Simulation summary

## bare Cu(111) surface, reaction SiMe2Cl2 → SiC2H6Cl* + Cl* (SiMe2Cl2 = dichlorodimethylsilane), 0.88 nm² cell, gas at 10 Pa
transition-state theory on optB88-vdW//r2SCAN+rVV10 results
remark: r2SCAN+rVV10 missed its lab check on sticking probabilities
activation energy for reaction out of the adsorbed state from the Arrhenius equation at 250 °C: 0.95 eV
lg(k/s⁻¹) for the reaction starting from the adsorbed state, 250 °C: 3.3
log10 of the reverse rate constant in s⁻¹ at 250 °C: 1.3
log10 of the site-normalized forward reaction rate in s⁻¹ at 250 °C, treating the reaction as irreversible: -4.3

## bare Ru(0001) surface, bis(ethylcyclopentadienyl)ruthenium adsorbed on a full inhibitor layer of CF3C2H4SH (bound by CF3C2H4SH → C3H4SF3* + ½ H2; 5.7 per nm²), less one molecule per cell,, 1.57 nm² cell
optB88-vdW//r2SCAN+rVV10 results
remark: not checked against measurements; the reference layer relaxed to a lower form
adsorption energy for molecular (undissociated) adsorption, negative if favourable: -0.95 eV